Computed values

SrSnO3 in C2221 by GW (G₀W₀@r2SCAN) → theoretical largest spacing between adjacent energy levels near the Fermi level 4.086 eV, theoretical energy gap between occupied and unoccupied states 4.086 eV; vs expt.: SrSnO3 (perovskite, Pnma): optical gap = 4.06 eV